DFT results

Task: estimate the DFT-PBEsol result for NaPt2Al4 (R-3m).
Answer: magnetic moment per atom 0.00 μ_B/atom

Q: What does r2SCAN+rVV10 give for LiBa2ScSi2 (Ibam)?
A: The ρ is 3.73 g/cc, the E_coh is 3.88 eV per atom and the D(EF) is 0.03 per eV per atom.

Task: estimate the r2SCAN, against HSE06's band edges result for Mg_Ga in InGa3N4 (I-42m).
Answer: acceptor ionization energy ΔEA from the valence band edge 0.22 eV and ionization energy of the deepest defect level, measured from the nearer band edge 0.22 eV

Task: estimate the DFT (LDA) result for the (123) facet of Ni3Ru2Al6 (Immm) (spin-unpolarized).
Answer: surface energy per unit area 2.12 J m⁻²

Task: estimate the DFT-HSE06 result for NaMg2InTe4 (I-42m).
Answer: calculated energy gap 2.67 eV

Task: estimate the G0W0 with spin-orbit coupling result for CdZnInAlAs2S2 (P2_1).
Answer: calculated energy gap 2.16 eV

Task: estimate the HSE06+D3 result for Pb4O3Br2 (Ccce).
Answer: ΔHf -1.08 eV per atom

Q: What does DFT-r2SCAN give for the (11-1) surface of La2Ru2Sn (C2/c) (remark: on (11−1), next to La and Ru)?
A: The ΔE‡_diss(N2*, r²SCAN) is 1.46 eV and the adsorption energy ΔE_ads of N2 dissociated into neighboring fragments, calculated with r2SCAN is -2.42 eV.

Q: What does DFT-r2SCAN give for Re2O5F (P4/mmm)?
A: The bulk modulus B0 is 229 GPa.

Q: What does DFT-r2SCAN give for LaPdIn (P-62m)?
A: The magnetic moment per atom is 0.00 μ_B/atom.

Task: estimate the DFT-r2SCAN result for Rb4InHf3SbO12 (P3m1).
Answer: cell volume per atom 14.2 Å³/atom

Task: estimate the DFT-r2SCAN result for Ba2WO2N2 (C2/m).
Answer: magnetic moment per atom 0.00 μ_B/atom